Simulation summary

According to mBEEF, NiAl$_{2}$O$_{4}$ (I4$_{1}$/amd) has a spin polarization near E$_{F}$ of -100 %.

According to MS-B86bl, Fe$_\text{Nb}$ in Ta$_{2}$NbO$_{6}$ (P4$_{2}$/mnm) (1 in every 4 substituted) has a spin polarization near E$_{F}$ of -25.05 %, a net spin magnetisation per cell of 2.392 μB and a max. atomic spin moment m$_{s}$ of 3.415 μB.

At the r²SCAN level, Mo$_\text{Cr}$ (site 2 of 2) in Cr$_{4}$AuGeC$_{2}$ (P$\bar{6}$m2) (1 in every 16 substituted) (remark: doubtful) shows a spin polarization near E$_{F}$ of 6.57 % and a max. atomic spin moment m$_{s}$ of 2.405 μB.